Calculated properties

* Ni<sub>7</sub>PtAl<sub>4</sub> (Pm, no. 6): vdW-DF2 (remark: doubtful: it includes the strain energy of another functional's geometry) mixing enthalpy with respect to Pnma Ni<sub>2</sub>Al and Pnma Pt<sub>2</sub>Al 3.396 meV/atom
* NiPtAl (Pnma): TM (remark: doubtful: it includes the strain energy of another functional's geometry) mixing enthalpy with respect to Pnma Ni<sub>2</sub>Al and Pnma Pt<sub>2</sub>Al -38.37 meV/atom